With rVV10, we obtain for TaPt2SeS4Te (#8) a formation energy of -0.51 eV per atom.
Calculations on HfNbIn (#107) with rev-vdW-DF2 (remark: doubtful: it includes the strain energy of another functional's geometry) yield a formation energy of -0.02 eV per atom.